First-principles data

compound & symmetry & theory & effective mass of electrons [m₀] \\
\hline
orthorhombic TlSrI3 & Cmcm, no. 63 & AM05 & 0.48 \\